DFT results

Formula; Space group; System; Functional; Schottky barrier for electron injection from aluminum (001) calculated using r2SCAN with HSE06 band-edge positions [eV]; r2SCAN hole SBH in contact with Al(001) using band edges from HSE06 [eV]
KLaO2; R-3m; partner: Al(001); r²SCAN with HSE06's edges; 1.42; 3.81